Mg at the coincidence interface of Ru(0001) with β-Si3N4(0001), one solute atom per 1.58 nm², matched at 25:3 surface cells, rotated by 30°, Si3N4 strained by 2.6% and 2.6%
functional: GGA-PBEsol
remark: the same calculation in r2SCAN missed its lab check; an idealized interface, with no sites tried inside the Si3N4; includes a transfer of charge that parted faces wouldn't have
ΔW_sep per solute atom (Rice-Wang), solute on the Si3N4 fracture surface, negative for embrittlement: 0.02 eV

Sc at the coincidence interface of Al(111) with Ti-terminated TiN(111), one solute atom per 0.90 nm², matched at 13:12 surface cells, rotated by 16.1°, TiN strained by -1.7% and -1.7%
functional: r²SCAN
remark: this method missed its lab check; an idealized interface, with no sites tried inside the TiN; the fracture surfaces are metastable; the conductor would break within itself first
ΔW_sep per solute atom (Rice-Wang), solute on the TiN fracture surface, negative for embrittlement: 1.29 eV
segregation-induced change in W_sep per unit area (solute staying on the TiN fracture surface): 0.23 J m⁻²

interstitial nitrogen at the coincidence boundary between NiAl(110) and the Ta-terminated (0001) surface of WC-type TaN, Γ = 1/1.51 atoms/nm², 13:20 interface supercell, twisted by 16.1°, TaN lattice strained 1.5% and -0.6%
functional: RPBE
remark: the same calculation in r2SCAN missed its lab check; an idealized interface, with no sites tried inside the TaN; the conductor would break within itself first
ΔW_sep per solute atom (Rice-Wang), solute on the NiAl fracture surface, negative for embrittlement: 1.03 eV

Ta at the Ru/TiN coincidence phase boundary, (0001) plane of Ru against the Ti-terminated (111) plane of TiN, Γ = 1/1.01 atoms/nm², 16:13 interface supercell, twisted by 13.9°, TiN lattice strained 0.3% and 0.3%
functional: r²SCAN
remark: this method missed its lab check; an idealized interface, with no sites tried inside the TiN; the conductor would break within itself first
ΔW_sep per solute atom (Rice-Wang), solute on the TiN fracture surface, negative for embrittlement: 2.99 eV
segregation-induced change in W_sep per unit area (solute staying on the TiN fracture surface): 0.47 J m⁻²

Cu at the Ru(0001)/N-terminated WC-type TaN(0001) coincidence interface, Γ = 1/1.01 atoms/nm², 16:13 interface supercell, twisted by 13.9°, TaN lattice strained 2.2% and 2.2%
functional: RPBE
remark: the same calculation in r2SCAN missed its lab check; an idealized interface, with no sites tried inside the TaN; the fracture surfaces are metastable
ΔW_sep per solute atom (Rice-Wang), solute on the TaN fracture surface, negative for embrittlement: 0.51 eV

Cl at the Σ3 (112)[1-10] symmetric tilt grain boundary in fcc Cu, one solute atom per 0.63 nm²
functional: GGA-PBEsol
remark: only its sign in r2SCAN was checked against measurements
Rice-Wang change in work of separation per solute atom, solute left in its as-cleaved position (negative if embrittling): -2.76 eV

Sn at the (11-21)[1-100] symmetric tilt grain boundary in hcp Ru, one solute atom per 0.84 nm²
functional: r²SCAN
remark: only its sign was checked against measurements; the host has moments that may be an artifact
ΔW_sep per solute atom (Rice-Wang), solute at the most stable site of either fracture surface, negative for embrittlement: -2.62 eV
ΔW_sep per unit area with the solute on its preferred fracture surface, at the most stable site: -0.50 J m⁻²

Re-doped Σ9 (221)[1-10] symmetric tilt grain boundary in bcc Mo, one segregated atom for every 0.89 nm² of boundary
functional: r²SCAN
remark: only its sign was checked against measurements
ΔW_sep per solute atom (Rice-Wang), solute at the most stable site of either fracture surface, negative for embrittlement: 0.32 eV
ΔW_sep per unit area with the solute on its preferred fracture surface, at the most stable site: 0.06 J m⁻²

Mn_Ti substitutional defect at the (011) twin boundary in C54-type TiSi2, 1 solute atom per 1.13 nm², axes chosen with a < b < c
functional: RPBE
remark: not checked against measurements
ΔW_sep per solute atom (Rice-Wang), solute at the most stable site of either fracture surface, negative for embrittlement: -0.69 eV

Mn at the coincidence-site interface joining Mo(001) to TiN(001), Γ = 1/0.79 atoms/nm², 8:9 interface supercell, twisted by 45°, TiN lattice strained -0.7% and -0.7%
functional: GGA-PBEsol
remark: the same calculation in r2SCAN missed its lab check; an idealized interface, with no sites tried inside the TiN
ΔW_sep per solute atom (Rice-Wang), solute on the TiN fracture surface, negative for embrittlement: 3.78 eV

Ir (fcc) sigma-3 (111)[1-10] symmetric tilt grain boundary containing P, one segregated atom for every 0.77 nm² of boundary
functional: RPBE
remark: only its sign in r2SCAN was checked against measurements
Rice-Wang change in work of separation per solute atom, solute left in its as-cleaved position (negative if embrittling): -1.51 eV

O at the coincidence interface of Mo(110) with Ru(0001), one solute atom per 1.05 nm², matched at 15:16 surface cells, rotated by 24.7°, Ru strained by 3% and 0.9%
functional: GGA-PBEsol
remark: the same calculation in r2SCAN missed its lab check; an idealized interface, with no sites tried inside the Ru
effect of solute on work of separation, per solute atom, Rice-Wang (positive = cohesion-enhancing, negative = embrittling), Ru-side fracture surface carrying the solute: -1.96 eV

manganese substituting for aluminum at the (211) twin boundary in θ-CuAl2, one segregated atom for every 0.74 nm² of boundary
functional: GGA-PBEsol
remark: not checked against measurements
ΔW_sep per solute atom (Rice-Wang), solute at the most stable site of either fracture surface, negative for embrittlement: 0.29 eV

Ru at the Cu(111)/Ti(0001) coincidence interface, 1 solute per 0.66 nm², 4:3 surface unit cell match, twist angle 30°, Ti strain -0.6% and -0.6%
functional: r²SCAN
remark: this method missed its lab check; an idealized interface, with no sites tried inside the Ti; the conductor would break within itself first
effect of solute on work of separation, per solute atom, Rice-Wang (positive = cohesion-enhancing, negative = embrittling), Cu-side fracture surface carrying the solute: 1.33 eV
ΔW_sep (solute on the Cu fracture surface): 0.32 J m⁻²

Cl on the Co site at the coincidence interface between CoAl(110) and Si-terminated 3C-SiC(111), Γ = 1/0.90 atoms/nm², 8:11 interface supercell, twisted by 12.4°, SiC lattice strained 3.1% and -3.3%
functional: r²SCAN
remark: this method missed its lab check; an idealized interface, with no sites tried inside the SiC; may not be fully relaxed; the host has moments that may be an artifact; the interface was relaxed in a higher electronic state; includes a transfer of charge that parted faces wouldn't have
ΔW_sep per solute atom (Rice-Wang), solute on the SiC fracture surface, negative for embrittlement: -3.29 eV
segregation-induced change in W_sep per unit area (solute staying on the SiC fracture surface): -0.58 J m⁻²

interstitial F atom at the coincidence interface formed by the Al3Sc(111) and Ru(0001) surfaces, 1 solute per 0.87 nm², 3:13 surface unit cell match, twist angle 16.1°, Ru strain 2.7% and 2.7%
functional: r²SCAN
remark: this method missed its lab check; an idealized interface, with no sites tried inside the Ru; the conductor would break within itself first
effect of solute on work of separation, per solute atom, Rice-Wang (positive = cohesion-enhancing, negative = embrittling), Ru-side fracture surface carrying the solute: -0.36 eV
ΔW_sep (solute on the Ru fracture surface): -0.07 J m⁻²

Cl at the Cu(111)/B1-TaN(111) CSL interface (Ta termination), Γ = 1/0.72 atoms/nm², 13:9 interface supercell, twisted by 13.9°, TaN lattice strained -2.3% and -2.3%
functional: RPBE
remark: the same calculation in r2SCAN missed its lab check; an idealized interface, with no sites tried inside the TaN; the partner has distorted; the conductor would break within itself first
ΔW_sep per solute atom (Rice-Wang), solute on the TaN fracture surface, negative for embrittlement: -4.46 eV

S→Al substitution (S in place of Al) at the Σ3 (111)[1-10] symmetric tilt GB in CsCl-structure RhAl, one segregated atom for every 0.61 nm² of boundary
functional: RPBE
remark: not checked against measurements; the fracture surfaces are metastable
ΔW_sep per solute atom (Rice-Wang), solute at the most stable site of either fracture surface, negative for embrittlement: -2.13 eV

Mn substituting for Ru at the metastable form of the coincidence interface of RuAl(110) with O-terminated α-quartz SiO2(0001), Γ = 1/1.26 atoms/nm², 10:6 interface supercell, twisted by 0°, SiO2 lattice strained 1.1% and -1%
functional: RPBE
remark: the same calculation in r2SCAN missed its lab check; an idealized interface, with no sites tried inside the SiO2; the partner has distorted; the clean interface may be only metastable; the host has moments that may be an artifact; the interface was relaxed in a higher electronic state; the conductor would break within itself first; the fracture surfaces are metastable; the bare oxygen-rich face may have a lower form
ΔW_sep per solute atom (Rice-Wang), solute on the RuAl fracture surface, negative for embrittlement: 0.25 eV

C substituting for Si at the coincidence interface of tetragonal WSi2(110) with Ti-terminated TiN(111), one solute atom per 0.71 nm², matched at 4:9 surface cells, rotated by 0.2°, TiN strained by 1.2% and 0.4%
functional: GGA-PBEsol
remark: the same calculation in r2SCAN missed its lab check; an idealized interface, with no sites tried inside the TiN; the conductor would break within itself first
ΔW_sep per solute atom (Rice-Wang), solute on the TiN fracture surface, negative for embrittlement: -0.29 eV

O atom in an interstitial site at the Σ5 (310) symmetric tilt grain boundary with tilt axis [001] in L12 Al3Sc, one segregated atom for every 1.06 nm² of boundary
functional: RPBE
remark: not checked against measurements
ΔW_sep per solute atom (Rice-Wang), solute at the most stable site of either fracture surface, negative for embrittlement: -1.13 eV

interstitial N atom at the coincidence interface formed by the RuAl(110) and Ti(0001) surfaces, 1 solute per 1.26 nm², 10:18 surface unit cell match, twist angle 5.3°, Ti strain -2.2% and -4.2%
functional: RPBE
remark: the same calculation in r2SCAN missed its lab check; an idealized interface, with no sites tried inside the Ti; the conductor would break within itself first
effect of solute on work of separation, per solute atom, Rice-Wang (positive = cohesion-enhancing, negative = embrittling), Ti-side fracture surface carrying the solute: -1.19 eV

interstitial O at the coincidence interface of Al3Sc(111) with two sheets of graphene, 0.87 nm² per solute atom, 3:16 coincidence of surface unit cells, 30° in-plane rotation, strain in graphene of 1.8% and 1.8%
functional: r2SCAN+rVV10
remark: the same calculation in r2SCAN missed its lab check; an idealized interface, with no sites tried inside the graphene
ΔW_sep per solute atom (Rice-Wang), solute on the Al3Sc fracture surface, negative for embrittlement: -0.01 eV
segregation-induced change in W_sep per unit area (solute staying on the Al3Sc fracture surface): 0.00 J m⁻²

interstitial H at the Σ11 (113)[1-10] symmetric tilt grain boundary in fluorite CoSi2, one segregated atom for every 0.94 nm² of boundary
functional: RPBE
remark: not checked against measurements; the fracture surfaces are metastable
ΔW_sep per solute atom (Rice-Wang), solute at the most stable site of either fracture surface, negative for embrittlement: -0.75 eV